Computed values

Calculations on Y2C [P-3m1] with r²SCAN yield a bulk modulus K of 62 GPa.